First-principles data

DFT (r2SCAN) predicts that AsSc4Te3 (No. 65) has an atomic volume of 24.3 A^3/atom. r²SCAN+rVV10 gives ordered GeTe0.75S0.25 (No. 166) a ρ_calc of 5.44 g/cm^3 and an energy relative to the most stable decomposition products of 26 meV atom⁻¹. DFT (r2SCAN) predicts that Na2BaO (P4/nmm) has a ρ_el-ph (T = 300 K, lowest-resistivity direction) of 6.87 μΩ-cm, a ρ_max/ρ_min over crystal directions of 22.72, a ρ_ph(77 K) from Ziman's formula with r2SCAN of 1.89 μΩ-cm, a temperature coefficient of the phonon-limited resistivity at 300 K in r2SCAN of 0.353 % per K, a r2SCAN Drude scattering time τ at 300 K of 35.2 fs and a plasma energy ħω_p (r2SCAN) of 3.71 eV. DFT (r2SCAN) gives the (111) face of Co2P (dicobalt phosphide) (No. 62) a work function of 4.69 eV. r²SCAN, of the electrons alone, at long wavelengths gives AsBiO2S (No. 14) a Δn of 0.362 and a RI of 2.584. DFT (r2SCAN) gives Fe2CrWN4 (Cmcm) a net spin moment of 0.00 μB per atom. DFT (r2SCAN) gives N3Sc2Ti2 (No. 12) an energy width of the hyperbolic regime of 0.00 eV, a C* of 7, a lightness L* of 74, a CIE a* of -5, a CIELAB b* of 5 and a plasma energy (minimum over polarisation directions) of 2.19 eV. DFT (r2SCAN) gives F5O7Ta4 (No. 12) a current spin polarization (I_maj − I_min)/(I_maj + I_min) of 0.00 %, a minimum plasma frequency over all directions of 2.31 eV, a ħω_p (largest principal component) of 2.96 eV, a resistivity–MFP product of 29.6 10⁻¹⁶ Ω m², a minimum ρλ over the transport axes of 25.1 10⁻¹⁶ Ω m² and a highest ρλ among the transport axes of 35.7 10⁻¹⁶ Ω m².